DFT results

Compound & Space group & Case & Functional & Remark & Result \\
\hline
MgO & Fm-3m & Ti on Mg's site next to interstitial H, charge 0, spin 1/2, about Cs symmetry, nucleus: Ti with 1 H at 1.62 Å and 6 O at 2.15 to 2.18 Å, part of the defect and with the most spin & DD-PBE0 on HSE06 geometries & transition-metal guests' couplings missed their lab check; much of the isotropic part may be the PAW potential's error; the orbital term is left out, and may be large & isotropic part of the ⁴⁷Ti hyperfine tensor 47.1 MHz \\
rutile O2Ti & P42/mnm & Mo-for-Ti substitution (MoTi), charge -1, spin 3/2, about D2h symmetry, nucleus: Ti with 6 O at 1.90 to 2.01 Å, 2.95 Å from the atom with the most spin, mean of 2 alike & r2SCAN on HSE06 geometries & hardly checked against measurements for such a metal; much of the isotropic part may be the PAW potential's error; the orbital term is left out, and may be large; in a test radical the isotropic part was over 25% off the all-electron value & isotropic part of the ⁴⁷Ti hyperfine tensor -0.95 MHz \\
baddeleyite-type HfO2 & - & Y-Ti pair (YHf–TiHf), charge 0, spin 1/2, about C1 symmetry, nucleus: Ti with 6 O at 1.84 to 2.15 Å, part of the defect, 2.79 Å from the atom with the most spin & PBEsol on HSE06 geometries & transition-metal guests' couplings missed their lab check; a lower, rearranged state exists & isotropic part of the ⁴⁷Ti hyperfine tensor 0.80 MHz; dipolar hyperfine constant T for ⁴⁷Ti (A∥ = a_iso + 2T) 0.02 MHz \\
4H-CSi & P63mc & H-Ti pair (H_i–Ti_Si), 4H polytype, charge 0, spin 1/2, on the quasi-cubic site of Si, about Cs symmetry, nucleus: Ti with 1 H at 1.78 Å and 5 C at 1.98 to 2.55 Å, part of the defect and with the most spin & r2SCAN on HSE06 geometries & transition-metal guests' couplings missed their lab check; this charge is never the stable one; much of the isotropic part may be the PAW potential's error; the orbital term is left out, and may be large; in a test radical the isotropic part was over 25% off the all-electron value & isotropic part of the ⁴⁷Ti hyperfine tensor 22.8 MHz \\
antiferrodistortive O3SrTi & - & Co-for-Ti substitution (CoTi), charge -1, spin 2, about C1 symmetry, nucleus: Ti with 6 O at 1.88 to 2.05 Å, 3.89 Å from the atom with the most spin & HSE06 & hardly checked against measurements for such a metal; the ground state is unsure; some of the distortion may be the host's own & isotropic part of the ⁴⁷Ti hyperfine tensor -0.92 MHz; dipolar hyperfine constant T for ⁴⁷Ti (A∥ = a_iso + 2T) -0.35 MHz \\